Q: What does DFT-HSE06 give for antisite As on the Ga sublattice adjacent to antisite Ga on the As sublattice in gallium arsenide (charge +1, spin 1/2, about Cs symmetry, nucleus: As with 3 As at 2.47 Å and 1 Ga at 2.52 Å, part of the defect, 2.52 Å from the atom with the most spin) (remark: probably depends on the cell's size; sensitive to the k-mesh)?
A: The ⁷⁵As nuclear quadrupole coupling constant is -121 MHz, the EFG asymmetry (Vxx − Vyy)/Vzz is 0.06, the net unpaired spin inside the atomic Voronoi polyhedron is 0.004 electrons, the net s-electron spin within the atom's projector augmented-wave sphere is -0.002 electrons, the p contribution to the site's PAW-sphere spin magnetisation is -0.005 electrons and the integrated d spin density inside the atomic PAW sphere is 0.002 electrons.

Q: What does DFT-HSE06 give for As on Si's site next to Zr on Si's site in alpha-quartz SiO2 (P3221) (charge 0, spin 1/2, about C1 symmetry, nucleus: As with 4 O at 1.72 to 1.86 Å, part of the defect and with the most spin) (remark: this charge is never the stable one)?
A: The ⁷⁵As nuclear quadrupole coupling constant is -108 MHz, the EFG asymmetry (Vxx − Vyy)/Vzz is 0.25, the net unpaired spin inside the atomic Voronoi polyhedron is 0.435 electrons, the net s-electron spin within the atom's projector augmented-wave sphere is 0.165 electrons, the p contribution to the site's PAW-sphere spin magnetisation is 0.116 electrons and the integrated d spin density inside the atomic PAW sphere is 0.017 electrons.

Q: What does PBEsol on HSE06 geometries give for an As-for-N substitution adjacent to an As-for-N substitution in gallium nitride (charge +1, spin 1/2, about Cs symmetry, nucleus: As with 4 Ga at 2.28 to 2.34 Å, part of the defect and with the most spin, mean of 2 alike)?
A: The ⁷⁵As nuclear quadrupole coupling constant is 124 MHz and the net unpaired spin inside the atomic Voronoi polyhedron is 0.239 electrons.